Computed values

We ran rev-vdW-DF2 on the reaction MoI4(gas) + 4/3 NH3(gas) ⟶ Mo(solid) + 2/3 N2(gas) + 4 HI(gas) (remark: this method missed its lab check, putting depositions too far uphill) and found that its electronic reaction energy is 2.07 eV, its reaction free energy with each gas at 1 bar (200 °C) is 0.19 eV, its reaction free energy with each gas at 1 bar (300 °C) is -0.09 eV and its reaction free energy with each gas at 1 bar (400 °C) is -0.38 eV.

We ran rev-vdW-DF2 on the reaction Ru(CH2CHCHCH2)(PhEt)(g) + 12 HCOOH(g) → Ru(s) + 24 CO(g) + 20 H2(g) (PhEt: ethylbenzene) (remark: this method missed its lab check, putting depositions too far uphill) and found that its electronic reaction energy is 29.35 eV, its reaction free energy with each gas at 1 bar (200 °C) is 3.63 eV, its reaction free energy with each gas at 1 bar (300 °C) is -0.65 eV and its reaction free energy with each gas at 1 bar (400 °C) is -4.96 eV.